tetragonal RbLi2BN2 in I4/mmm, #139 (at the lattice parameters of KLi2BN2) was studied in GGA-PBEsol, where its calculated energy gap equals 3.49 eV.